DFT results

When B at the (11-24)[1-100] symmetric tilt grain boundary in hcp Ru (1.55 solute atoms per nm²) is calculated with RPBE (remark: the same calculation in r2SCAN missed its lab check), the ΔE_seg of the lowest-energy segregation site vs. the most stable bulk Ru site (negative = favourable) is -2.11 eV.